{"formula": "diarsenic triselenide", "sg": "C2/m, no. 12", "case": "ε_biax = +2% in the (100) plane", "xc": "DFT (r2SCAN)", "computed smallest direct gap [eV]": 0.753, "lab value": "unstrained As2Se3 (phase not stated): smallest direct gap = 2.0 eV (single crystal, 300 K, optical absorption)"}
{"formula": "ordered AlSe₀.₅S₀.₅", "sg": "P-6m2, no. 187", "case": "ε_biax = -2.25% in the (0001) plane", "xc": "hybrid DFT (HSE06)", "computed smallest direct gap [eV]": 3.076}
{"formula": "Cd₃Zn₃S₅Se", "sg": "P3m1, no. 156", "xc": "HSE06@PBE", "computed smallest direct gap [eV]": 2.226}
{"formula": "LaYAl₂O₆", "sg": "Fm-3m, no. 225", "xc": "HSE06@PBE", "computed smallest direct gap [eV]": 4.893}
{"formula": "ReO3-type tungstia", "case": "ε_biax = -1% in the (001) plane", "xc": "hybrid DFT (HSE06)", "computed smallest direct gap [eV]": 2.715, "lab value": "unstrained WO3 (P21/c): smallest direct gap = 3.5 eV (direct optical gap, photoelectrochemical)"}
{"formula": "InAl₂N₃", "sg": "P3m1, no. 156", "case": "uniaxially strained by +3% along [11-20], zero transverse strain", "xc": "DFT (LDA)", "computed smallest direct gap [eV]": 1.170}
{"formula": "ordered Ge₀.₅Si₀.₅C", "sg": "P3m1, no. 156", "case": "ε_biax = -1% in the (0001) plane", "xc": "DFT-PBE", "computed smallest direct gap [eV]": 3.091}
{"formula": "ordered CdS₀.₅Se₀.₅", "sg": "P-4m2, no. 115", "xc": "DFT (r2SCAN)", "computed smallest direct gap [eV]": 1.249}
{"formula": "3C-carborundum", "case": "ε_biax = -3% in the (001) plane", "xc": "PBE0@PBE", "computed smallest direct gap [eV]": 6.387, "lab value": "unstrained SiC (3C, F-43m): smallest direct gap = 6.0 eV (298 K)"}
{"formula": "ordered Sn₀.₅Si₀.₅O₂", "sg": "C2, no. 5", "case": "in the GeSiO₄ lattice", "xc": "PBE0", "computed smallest direct gap [eV]": 5.084}
{"formula": "MgSnGe₂O₄", "sg": "I4mm, no. 107", "case": "1.5 GPa", "xc": "rev-vdW-DF2", "computed smallest direct gap [eV]": 1.544}
{"formula": "GeCSi₁₀", "sg": "Cm, no. 8", "case": "+3.38% shear, axes [010] and [001]", "xc": "DFT-PBE", "remark": "doubtful: the gap is so narrow that the bands may be crossed or inverted", "computed smallest direct gap [eV]": 0.061}
{"formula": "SrAl₂TiO₆", "sg": "R32, no. 155", "xc": "DFT-PBEsol", "computed smallest direct gap [eV]": 1.973}
{"formula": "As₂Sb₂Se₃Te₃", "sg": "Cm, no. 8", "xc": "PBE+D3(BJ)", "remark": "doubtful: the gap is so narrow that the bands may be crossed or inverted", "computed smallest direct gap [eV]": 0.094}
{"formula": "InS", "sg": "I4/mcm", "case": "+2.25% uniaxial strain along [110]", "xc": "revPBE", "computed smallest direct gap [eV]": 0.294, "lab value": "unstrained InS (β, orthorhombic): smallest direct gap = 2.58 eV"}
{"formula": "ordered ZnS₀.₇₅Se₀.₂₅", "sg": "P3m1, no. 156", "xc": "DFT-PBEsol", "computed smallest direct gap [eV]": 1.304}
{"formula": "CdSnO2", "sg": "P4/nmm", "xc": "PBE+D3(BJ)", "computed smallest direct gap [eV]": 1.325}
{"formula": "BaK₂S₂", "sg": "P-3m1, no. 164", "case": "uniaxially strained by +0.5% along [11-20]", "xc": "B3PW91", "computed smallest direct gap [eV]": 4.339}
{"formula": "ScGe₂SbS₅", "sg": "P3m1, no. 156", "xc": "HSEsol", "computed smallest direct gap [eV]": 1.080}
{"formula": "anatase-type tin(IV) oxide", "sg": "I4₁/amd, no. 141", "xc": "WC", "computed smallest direct gap [eV]": 1.968, "lab value": "SnO2 (P42/mnm): band gap = 3.47 eV (298 K)"}
{"formula": "beryllium dichloride", "sg": "Ibam, no. 72", "case": "in the BeBr₂ lattice", "xc": "PBE+D3(BJ)", "computed smallest direct gap [eV]": 6.488}
{"formula": "α-anhydrous magnesium chloride", "case": "4 GPa", "xc": "GW (G0W0@PBE)", "computed smallest direct gap [eV]": 8.205, "lab value": "MgCl2 (R-3m) at ambient pressure: band gap = 9.2 eV"}
{"formula": "CsRbHfF₆", "sg": "P3m1, no. 156", "xc": "DFT (r2SCAN)", "computed smallest direct gap [eV]": 7.908}
{"formula": "K3NaS2O8", "sg": "P-3m1", "case": "+2.4% biaxial strain in the (10-10) plane", "xc": "PBE0@PBE", "computed smallest direct gap [eV]": 8.095}